Within DFT (PBEsol), Y₃Pd₂Si₃ (Cmcm) (r2SCAN-relaxed structure, a < b < c) is found to have a ballistic conductance per area (across the (111) plane) of 0.266 ×10¹⁵ S/m².
Within ωB97M-V//ωB97X-D3(BJ), gaseous In(NCO)2 (name: bis(isocyanato)indium) is found to have a In 5s share of the extra electron's orbital in the relaxed anion of 50 %, a N 2p share of the extra electron's orbital in the relaxed anion of 17 %, a In 5p share of the extra electron's orbital in the relaxed anion of 15 %, a O 2p share of the extra electron's orbital in the relaxed anion of 8 % and a root-mean-square radius of the extra electron's orbital in the relaxed anion of 2.3 Å.
Within ωB97M-V/SMD//B3LYP-D4, the second transition state in the aqueous cleavage of the Si-Si bond of Si(SiH3)2(OH)-SiH3 (a cluster model of silicon) by water (3 further explicit waters, in pure water, associative path; at this point: Si-Si breaks and 2 H transfers) is found to have a Si-Si Wiberg bond order (bond to the leaving group) of 0.08, an intrinsic atomic orbital charge on the central Si of 1.05 e and an intrinsic atomic orbital charge on the leaving Si of -0.26 e.
An O atom (bonded to 2 In and 3 Zn; 3.04 Å from the defect) at an O vacancy holding two H (charge 0; as two H on metals; the missing O was bonded to 2 In and 1 Zn; nearest metals Zn at 1.9 Å, In at 2.0 Å, In at 2.1 Å, In at 3.1 Å and In at 3.4 Å) in a-InZnO (In:Zn = 1:1) was studied in r2SCAN meta-GGA (remark: such values missed their lab check; a learned potential made the glass; includes a lasting rearrangement of the glass), where its quadrupole coupling C_Q of ¹⁷O equals 1.34 MHz and its field-gradient asymmetry η equals 0.42.
the aqueous conversion of [Mn(NH3)5(H2O)]²⁺ (octahedral, sextet) to [Mn(NH3)5]²⁺ (trigonal bipyramidal, sextet) (balanced by liquid water) was studied in LC-ωPBE-D3(BJ)/SMD//B3LYP-D4 with no outer waters (remark: not checked against measurements), where its standard Gibbs energy change at 25 °C equals 2.9 kJ/mol.
Interstitial Pd in monoclinic ZrO2 (P21/c) was studied in DD-RSH-CAM (remark: a lower state may be missing; less sure for a partly filled d or f shell; this method missed its lab check), where its transition level above valence band (+2/+1) equals 3.60 eV, its transition level below conduction band (+2/+1) equals 2.68 eV, its transition level above valence band (+1/0) equals 4.00 eV and its transition level below conduction band (+1/0) equals 2.29 eV.
A Zn atom (bonded to 4 O at 1.88 to 2.07 Å) in amorphous indium gallium zinc oxide with an atomic ratio of In:Ga:Zn = 2:1:1 (defect-free, melt-quenched sample 5) was studied in r2SCAN with semicore states (remark: such values missed their lab check; a learned potential made the glass), where its quadrupole coupling C_Q of ⁶⁷Zn equals -26.7 MHz.
the reaction SiHCl* → SiCl* + H* on Mo(321) was studied in r2SCAN+rVV10//rev-vdW-DF2 (remark: the same calculation in rev-vdW-DF2 missed its lab check), where its activation barrier from the adsorbed reactant equals 0.04 eV.
Within RPBE//rev-vdW-DF2, the fragmentation of adsorbed Co(CH₂CHCH₂)(CO)₃ into Co(CH₂CHCH₂)(CO)₂ and CO adspecies on Si-terminated CoSi₂(111) (remark: an adsorbed state has a lower form, perhaps behind a barrier; the reactant is unbound in this method, so this means little) is found to have an activation barrier from the adsorbed reactant of 0.84 eV.
Sc2Ir (Fd-3m) (r2SCAN structure) was studied in DFT (PBEsol), where its ballistic conductance per area (across the (001) plane) equals 0.246 ×10¹⁵ S/m², its ballistic conductance per area (across the (110) plane) equals 0.250 ×10¹⁵ S/m² and its ballistic conductance per area (across the (111) plane) equals 0.248 ×10¹⁵ S/m².
Within PBE0-D3(BJ)//ωB97X-D3(BJ), the reaction Ta(SiCl₃)Cl₄(g) + e⁻ → TaCl₄(g) + SiCl₃⁻(g) (remark: not checked against measurements) is found to have a thermochemical threshold energy at 0 K of -0.85 eV.
A complex of substitutional Pt and substitutional As in diamond cubic silicon (Fd3̄m) (charge -1, spin 1, about C3v symmetry, nucleus: Si with 4 Si at 2.36 Å, 7.69 Å from the atom with the most spin, mean of 6 alike) was studied in r2SCAN on HSE06 geometries (remark: the ground state is unsure; sensitive to the k-mesh), where its net spin on the atom (in its Voronoi cell) equals 0.014 electrons.